HSEsol run on CaHfNb2B8 (Immm) finished: calculated energy band gap = 0.00 eV
HSE06 hybrid DFT run on CuIn (P63/mmc), under uniaxial strain of +1.5% in the [1-100] direction finished: calculated energy band gap = 0.00 eV